Simulation summary

DFT (PBEsol) gives non-polar orthorhombic (Pbcn) HfO2 with La on 6.25% of the cation sites, compensating vacancies on 1.56% of the O sites and uncompensated vacancies on 3.12% of the O sites (stress-free, one quasi-random Hf30La2O61 cell) (remark: not checked against measurements; an electronic state is unsure) a shortest pseudocubic lattice parameter of 4.956 Å, an intermediate edge length of the pseudocubic cell of 5.204 Å and a length of the longest pseudocubic cell edge of 5.673 Å.
r2SCAN meta-GGA predicts that polar orthorhombic (Pca21) HfO2 with Be on 3.12% of the cation sites and compensating vacancies on 1.56% of the O sites (clamped to the polar phase's (111) plane at +2% biaxial strain, in its own lowest orientation, one quasi-random Hf31BeO63 cell) (remark: not checked against measurements) has a shortest pseudocubic lattice parameter of 5.073 Å, an intermediate edge length of the pseudocubic cell of 5.090 Å and a length of the longest pseudocubic cell edge of 5.296 Å.
r2SCAN+rVV10 predicts that (Sr, Ta):ZrO2, antipolar orthorhombic Pbca, Sr/(all cations) = 6.25%, Ta/(all cations) = 12.5% (cell and ions relaxed to zero stress, single Zr26Ta4Sr2O64 SQS cell) (remark: not checked against measurements) has a shortest pseudocubic lattice parameter of 5.044 Å, an intermediate edge length of the pseudocubic cell of 5.097 Å and a length of the longest pseudocubic cell edge of 5.270 Å.
DFT (PBEsol) gives magnesium and tungsten co-doped tetragonal-phase ZrO2 (P42/nmc), at 6.25% and 6.25% of cation sites, respectively (cell and ions relaxed to zero stress, single Zr28Mg2W2O64 SQS cell) (remark: not checked against measurements; the tetragonal cell is distorted, and is tetragonal only on average) a shortest pseudocubic lattice parameter of 5.062 Å, an intermediate edge length of the pseudocubic cell of 5.071 Å and a length of the longest pseudocubic cell edge of 5.230 Å.
DFT (PBEsol) gives the polar Pca2₁ phase of Hf0.5Zr0.5O2 with 12.5 cat.% Ce (0% biaxial strain relative to the polar phase's (111) plane, lowest-energy orientation for this phase, one Hf14Zr14Ce4O64 SQS cell) (remark: not checked against measurements) a shortest pseudocubic lattice parameter of 5.093 Å, an intermediate edge length of the pseudocubic cell of 5.121 Å and a length of the longest pseudocubic cell edge of 5.271 Å.
r2SCAN+rVV10 predicts that antipolar orthorhombic (Pbca) ZrO2 with Be on 3.12% of the cation sites and compensating vacancies on 1.56% of the O sites (clamped to the polar phase's (111) plane at -2% biaxial strain, in its own lowest orientation, one quasi-random Zr31BeO63 cell) (remark: not checked against measurements) has a shortest pseudocubic lattice parameter of 5.010 Å, an intermediate edge length of the pseudocubic cell of 5.060 Å and a length of the longest pseudocubic cell edge of 5.225 Å.
DFT-LDA predicts that non-polar orthorhombic (Pbcn) HfO2 with Y on 3.12% of the cation sites and H on 1.56% of the anion sites (stress-free, one quasi-random Hf31YO63H cell) (remark: not checked against measurements) has a shortest pseudocubic lattice parameter of 4.906 Å, an intermediate edge length of the pseudocubic cell of 5.143 Å and a length of the longest pseudocubic cell edge of 5.620 Å.
r2SCAN+rVV10 predicts that (La, W):ZrO2, antipolar orthorhombic Pbca, La/(all cations) = 12.5%, W/(all cations) = 6.25% (cell and ions relaxed to zero stress, single Zr26La4W2O64 SQS cell) (remark: not checked against measurements) has a shortest pseudocubic lattice parameter of 5.115 Å, an intermediate edge length of the pseudocubic cell of 5.153 Å and a length of the longest pseudocubic cell edge of 5.320 Å.